Calculated properties

formula; symmetry; method; result; lab value
triclinic VMnIn₂; P-1, triclinic; r2SCAN; "mass per unit volume 7.02 g/cm3; energy relative to competing phases 34 meV atom⁻¹; cohesive energy per atom 3.27 eV/atom; DOS(E_F) 0.52 per eV per atom"; -
monoclinic KrF₂; P2₁/c, monoclinic; r²SCAN+rVV10; "mass per unit volume 3.88 g/cm3; cohesive energy per atom 0.74 eV/atom"; KrF2 (solid): density 3.22 g/cm³
cubic Sc₃GaN₄; P-43m, cubic; r2SCAN; "mass per unit volume 3.96 g/cm3; energy relative to competing phases 328 meV atom⁻¹; cohesive energy per atom 5.73 eV/atom"; -
Ag2BiGeO5; P4/nmm; r²SCAN+rVV10; "mass per unit volume 7.32 g/cm3; energy relative to competing phases 204 meV atom⁻¹; cohesive energy per atom 3.92 eV/atom; DOS(E_F) 0.31 per eV per atom"; -